Calculations on Re substituting for Fe (Re_Fe) in DyFe4Cu3O12 (space group Im-3) (1 in 8) with PBEsol yield a near-Fermi-level density of states (DOS, window half-width ≈ 0.4 eV) of 0.821 states/eV per atom, a spin polarisation near the Fermi level of -45.34 % and a highest spin moment of any atom of 4.836 μB.
Calculations on the Zr<sub>Sc</sub> defect (next to 4 Ag and 6 Ga) in Sc<sub>2</sub>AgGa<sub>2</sub> (space group C2/m) (sublattice concentration 1/12) with r2SCAN yield a near-Fermi-level density of states (DOS, window half-width ≈ 0.4 eV) of 0.592 states/eV per atom.
With PBEsol, we obtain for the Ge<sub>Al</sub> defect (4-fold site) in SrAg<sub>2</sub>Al<sub>2</sub> (space group Cmme) (sublattice concentration 1/12) a near-Fermi-level density of states (DOS, window half-width ≈ 0.4 eV) of 0.476 states/eV per atom.
Calculations on the Ge<sub>Si</sub> defect in Pd<sub>2</sub>Si (space group P4/nmm) (sublattice concentration 1/8) with SOGGA yield a near-Fermi-level density of states (DOS, window half-width ≈ 0.4 eV) of 0.180 states/eV per atom.
With HSE06, we obtain for the Al<sub>Zn</sub> defect in Y<sub>5</sub>AgZn<sub>2</sub> (space group Fmmm) (sublattice concentration 1/8) a near-Fermi-level density of states (DOS, window half-width ≈ 0.4 eV) of 0.828 states/eV per atom.
With r2SCAN, we obtain for the neutral V<sub>Ti</sub> defect (17-fold site) in Ti<sub>5</sub>Si<sub>3</sub>N (space group P6<sub>3</sub>/mcm) (36-atom simulation cell) a near-Fermi-level density of states (DOS, window half-width ≈ 0.4 eV) of 0.540 states/eV per atom.
With HSE06, we obtain for the Bi<sub>Sn</sub> defect in Au<sub>7</sub>AgIn<sub>2</sub>Sn<sub>2</sub> (space group C2/m) (sublattice concentration 1/4) (remark: doubtful) a near-Fermi-level density of states (DOS, window half-width ≈ 0.4 eV) of 0.288 states/eV per atom.
Calculations on Pt substituting for Ni in Ru2NiB2 (space group P4/mbm) (1 in 8) with rMS-RPBEl yield a near-Fermi-level density of states (DOS, window half-width ≈ 0.4 eV) of 0.632 states/eV per atom.
Calculations on the neutral Hf<sub>Ti</sub> defect in Hf<sub>3</sub>NbTi<sub>2</sub>C<sub>6</sub> (space group C2/m) (24-atom simulation cell) with HSE06 yield a near-Fermi-level density of states (DOS, window half-width ≈ 0.4 eV) of 0.138 states/eV per atom.
With optB88-vdW, we obtain for W substituting for Sc (next to 3 C) in Sc3GaCN (space group P-3m1) (1 in 18) a near-Fermi-level density of states (DOS, window half-width ≈ 0.4 eV) of 0.414 states/eV per atom.
With v2-sregTM, we obtain for the Hf<sub>Ti</sub> defect in Ti<sub>2</sub>GaN (space group P6<sub>3</sub>/mmc) (sublattice concentration 1/16) a near-Fermi-level density of states (DOS, window half-width ≈ 0.4 eV) of 0.429 states/eV per atom.
Calculations on La substituting for Eu in EuPt4In (space group F-43m) (1 in 4) with HSE06 yield a near-Fermi-level density of states (DOS, window half-width ≈ 0.4 eV) of 0.367 states/eV per atom, a spin polarisation near the Fermi level of 17.66 %, a total spin moment per cell of 20.45 μB and a highest spin moment of any atom of 6.885 μB.
Calculations on a neutral Sn vacancy (12-fold site) in ScCu5Sn2 (space group P4/mmm) (32-atom cell) with LDA yield a near-Fermi-level density of states (DOS, window half-width ≈ 0.4 eV) of 0.372 states/eV per atom.
With r2SCAN+SOC, we obtain for SrCa6Mg2 (space group P4/mmm) a near-Fermi-level density of states (DOS, window half-width ≈ 0.4 eV) of 1.012 states/eV per atom.
With r2SCAN+SOC, we obtain for the neutral V<sub>Al</sub> defect (next to 4 Rh and 4 Ru) in Ru<sub>2</sub>RhAl<sub>3</sub> (space group P4/mmm) (24-atom simulation cell) a near-Fermi-level density of states (DOS, window half-width ≈ 0.4 eV) of 0.702 states/eV per atom.
Calculations on Fe<sub>2</sub>CoPt<sub>2</sub>Ni<sub>3</sub> (space group P4mm) with r2SCAN+rVV10 yield a near-Fermi-level density of states (DOS, window half-width ≈ 0.4 eV) of 0.625 states/eV per atom, a spin polarisation near the Fermi level of -50.56 % and a highest spin moment of any atom of 3.307 μB.
With PBEsol, we obtain for the neutral V<sub>Au</sub> defect in AuIn (space group P2<sub>1</sub>/m) (24-atom simulation cell) (remark: doubtful: it relaxed to a cell whose proportions differ from the given one's by over 8%) a near-Fermi-level density of states (DOS, window half-width ≈ 0.4 eV) of 0.320 states/eV per atom.
Calculations on Cr substituting for V in AlB2-type VB2 (space group P6/mmm) (1 in 8) with r2SCAN yield a near-Fermi-level density of states (DOS, window half-width ≈ 0.4 eV) of 0.379 states/eV per atom.
Calculations on the neutral Co<sub>i</sub> defect in SrCo<sub>4</sub>O<sub>8</sub> (space group R-3m) (26-atom simulation cell) with r2SCAN yield a near-Fermi-level density of states (DOS, window half-width ≈ 0.4 eV) of 0.377 states/eV per atom, a spin polarisation near the Fermi level of -59.89 %, a total spin moment per cell of 5 μB and a highest spin moment of any atom of 2.442 μB.
With r2SCAN+SOC, we obtain for Ir<sub>3</sub>Ni<sub>5</sub>Si<sub>8</sub> (space group Cm) a near-Fermi-level density of states (DOS, window half-width ≈ 0.4 eV) of 0.217 states/eV per atom.
With LDA, we obtain for the neutral H<sub>i</sub> defect in ScBiSe (space group P4/nmm) (24-atom simulation cell) a near-Fermi-level density of states (DOS, window half-width ≈ 0.4 eV) of 0.519 states/eV per atom.
Calculations on Te substituting for Se in Sc2CuSe (space group P21/m) (1 in 8) with r2SCAN+SOC yield a near-Fermi-level density of states (DOS, window half-width ≈ 0.4 eV) of 0.675 states/eV per atom.
With HLE17, we obtain for Sc<sub>4</sub>ZnS<sub>2</sub> (space group Cmcm) a near-Fermi-level density of states (DOS, window half-width ≈ 0.4 eV) of 0.814 states/eV per atom.
With PBEsol, we obtain for LaIr<sub>2</sub>GeP (space group P4/nmm) a near-Fermi-level density of states (DOS, window half-width ≈ 0.4 eV) of 0.524 states/eV per atom.
Calculations on the neutral V<sub>O</sub> defect (4-fold site) in Sr<sub>2</sub>IrInO<sub>6</sub> (space group C2/m) (30-atom simulation cell) with vdW-DF2 yield a near-Fermi-level density of states (DOS, window half-width ≈ 0.4 eV) of 0.509 states/eV per atom, a spin polarisation near the Fermi level of -31.16 %, a total spin moment per cell of 3.503 μB and a highest spin moment of any atom of 0.743 μB.
With HSE06, we obtain for the neutral V<sub>Pu</sub> defect in PuSi<sub>2</sub> (space group P6/mmm) (36-atom simulation cell) (remark: not the ground state) a near-Fermi-level density of states (DOS, window half-width ≈ 0.4 eV) of 0.400 states/eV per atom, a spin polarisation near the Fermi level of -4.16 %, a total spin moment per cell of 59.33 μB and a highest spin moment of any atom of 5.059 μB.
With r2SCAN+SOC, we obtain for the Sb<sub>P</sub> defect (8-fold site) in La<sub>2</sub>Cu<sub>2</sub>P<sub>3</sub> (space group P-1) (sublattice concentration 1/12) a near-Fermi-level density of states (DOS, window half-width ≈ 0.4 eV) of 0.118 states/eV per atom.
With r2SCAN, we obtain for Nb substituting for Ta (11-fold site) in Ta5Cu4Ge4 (space group P-1) (1 in 10) a near-Fermi-level density of states (DOS, window half-width ≈ 0.4 eV) of 0.282 states/eV per atom.
With HSE06, we obtain for Mg<sub>2</sub>Co<sub>3</sub>Ga (space group P6<sub>3</sub>/mmc) a near-Fermi-level density of states (DOS, window half-width ≈ 0.4 eV) of 0.368 states/eV per atom, a spin polarisation near the Fermi level of -23.94 % and a highest spin moment of any atom of 1.826 μB.
With r2SCAN, we obtain for the Li<sub>Zn</sub> defect in W<sub>2</sub>Rh<sub>9</sub>Zn (space group P4/mmm) (sublattice concentration 1/4) a near-Fermi-level density of states (DOS, window half-width ≈ 0.4 eV) of 0.720 states/eV per atom.
With r2SCAN+SOC, we obtain for YZn<sub>2</sub>Al<sub>2</sub> (space group I4/mmm) a near-Fermi-level density of states (DOS, window half-width ≈ 0.4 eV) of 0.261 states/eV per atom.
Calculations on Cl substituting for B (Cl_B) in TbRh3B2 (space group P6/mmm) (1 in 12) with PBEsol yield a near-Fermi-level density of states (DOS, window half-width ≈ 0.4 eV) of 1.337 states/eV per atom, a spin polarisation near the Fermi level of -70.14 %, a total spin moment per cell of 35.89 μB and a highest spin moment of any atom of 5.901 μB.